Computed values

At the r2SCAN+rVV10 level, a Pd interstitial defect in alpha-SnO (P4/nmm) shows a nearest-neighbor Pd-Sn distance (charge state 0) of 2.49 angstrom.